{"compound": "amorphous InGaZnO4 of low density (5.24 g/cm³)", "system": "O atom (bonded to 1 In, 1 Ga and 2 Zn; 3.42 Å from the defect) at an O vacancy holding one H (charge -1; as H on metal; the missing O was bonded to 1 Ga and 2 Zn; nearest metals Zn at 1.6 Å, Ga at 1.7 Å, Zn at 2.1 Å, Zn at 2.8 Å and Zn at 3.7 Å)", "method": "HSE06 on r2SCAN geometries", "remark": "such values missed their lab check; a learned potential made the glass; it may ionize in a larger cell; metals trap two of the electrons, and in HSE06 such forms are almost never as stable as charge +1", "nuclear quadrupole coupling constant C_Q of ¹⁷O [MHz]": 0.87}